Computed values

According to SCAN+rVV10, Nb2Te (P4/nmm) has a density of states within about 0.4 eV of the Fermi level of 0.629 states/eV per atom. At the BEEF-vdW level, strontium molybdenum trioxide (SrMoO3) (C2/m) shows a density of states within about 0.4 eV of the Fermi level of 0.428 states/eV per atom.